DFT results

compound  space group  system  method  remark  result
GeSb2STe3  R3m  ultrathin sheet, 2 ML  rev-vdW-DF2  doubtful  work function 4.24 eV
TiPd4Te6Se4  P3m1  -  PBE+D3(BJ)  -  formation energy -0.37 eV/atom
In2AlNAs2  Imm2  neutral nitrogen vacancy, periodic cell with 30 atoms  r²SCAN  -  density of states within about 0.4 eV of the Fermi level 0.128 states/eV per atom
MgCd3Te4  R3m  arsenic atom occupying a tellurium lattice site (site 1 of 4), 6.25% As-doped  PBEsol  doubtful  net spin moment of the cell 0.436 μB; largest spin moment on one atom 0.061 μB
Mn3Fe3Sb2P  P-6  -  LDA  -  net magnetic moment 1.46 μB/atom
alpha-germanium selenide  Pnma  ultrathin sheet, 2 ML  rev-vdW-DF2  -  mean distance to the nearest neighbour 2.553 Å; height between the outermost atoms 8.119 Å; mean spacing of the layers 5.544 Å
InSc2N3 (010) surface  Immm  4.5 Å thick film  PBEsol  -  ionization energy 4.17 eV
CdHgSTe (11-20) surface  P3m1  8.7 Å thick film  PBE+D3(BJ)  -  electron affinity 4.27 eV